## monoclinic C7H5N (space group No. 7)
r²SCAN+rVV10 shifted to the HSE06 gap results
refractive index at 589 nm (at 21° from a): 1.59
refractive index at 589 nm (along b): 1.99
refractive index at 589 nm (at 26° from c): 2.07

## orthorhombic MgSn3Cl8 (space group No. 21)
r²SCAN+rVV10 shifted to the HSE06 gap results
refractive index at 589 nm (along a): 2.38
refractive index at 589 nm (along b): 2.09
refractive index at 589 nm (along c): 2.45

## monoclinic Ca2CdSnCl8 (space group No. 10)
r²SCAN+rVV10 shifted to the HSE06 gap results
refractive index at 589 nm (at 39° from a): 1.87
refractive index at 589 nm (at 39° from c): 1.90
refractive index at 589 nm (along b): 1.93

## SrCu2(BO3)2 (space group I-42m)
r²SCAN shifted to the HSE06 gap results
refractive index at 589 nm (across c): 1.84
refractive index at 589 nm (along c): 1.61

## monoclinic KMgVCl6 (space group No. 15)
r²SCAN+U+rVV10 shifted to the HSE06 gap results
refractive index at 589 nm (at 17° from c): 1.72
refractive index at 589 nm (at 17° from a): 1.74
refractive index at 589 nm (at 3° from b): 1.74

## monoclinic K5TaO5 (space group No. 15)
r²SCAN shifted to the HSE06 gap results
refractive index at 589 nm (at 45° from a): 1.72
refractive index at 589 nm (along b): 1.72
refractive index at 589 nm (at 26° from c): 1.75

## Fe4O2(O3)(AsO4)3(O2)2 (space group Cmm2)
r²SCAN+U shifted to the HSE06 gap results
refractive index at 589 nm (along a): 1.76
refractive index at 589 nm (along b): 1.62
refractive index at 589 nm (along c): 1.60

## anhydrous guanine (C5H5N5O)
r²SCAN+rVV10 shifted to the HSE06 gap results
refractive index at 589 nm (at 24° from a): 1.52
refractive index at 589 nm (at 17° from c): 2.09
refractive index at 589 nm (along b): 2.13

## trigonal LaCrTeO6 (space group No. 163)
r²SCAN+U shifted to the HSE06 gap results
refractive index at 589 nm (across c): 1.99
refractive index at 589 nm (along c): 1.93

## rhombohedral FrFeF6 (space group No. 166)
r²SCAN+U shifted to the HSE06 gap results
refractive index at 589 nm (across c): 1.76
refractive index at 589 nm (along c): 1.75

## tetragonal Au(BF4)F (space group No. 85)
r²SCAN shifted to the HSE06 gap results
refractive index at 589 nm (across c): 1.56
refractive index at 589 nm (along c): 3.47

## AlPS4 (space group P21/c)
r²SCAN+rVV10 shifted to the HSE06 gap results
refractive index at 589 nm (at 64° from c): 2.20
refractive index at 589 nm (along b): 2.27
refractive index at 589 nm (at 21° from a): 2.32

## monoclinic Na3Ho2SbSe6 (space group No. 12)
r²SCAN+rVV10 shifted to the HSE06 gap results
refractive index at 589 nm (perpendicular to the ab plane): 2.73
refractive index at 589 nm (along b): 3.04
refractive index at 589 nm (along a): 3.05

## monoclinic C7H4AgNO2S2 (space group No. 14)
r²SCAN+rVV10 shifted to the HSE06 gap results
refractive index at 589 nm (at 33° from c): 1.81
refractive index at 589 nm (along b): 2.27
refractive index at 589 nm (at 43° from a): 2.33

## monoclinic Mg2NbN3 (space group No. 15)
r²SCAN shifted to the HSE06 gap results
refractive index at 589 nm (nearly perpendicular to the bc plane): 2.48
refractive index at 589 nm (along b): 2.56
refractive index at 589 nm (at 9° from c): 2.76

## CaIrSiO6 (space group P-31c)
r²SCAN shifted to the HSE06 gap results
refractive index at 589 nm (across c): 3.55
refractive index at 589 nm (along c): 2.30